First-principles data

* Y3ZnC (Pnma): DFT-r2SCAN maximum ρλ over the transport axes 55.6 ×10⁻¹⁶ Ω m²
* Sc-Hf-Ga compound ScHfGa₂ (Amm2): DFT-r2SCAN maximum ρλ over the transport axes 30.4 ×10⁻¹⁶ Ω m²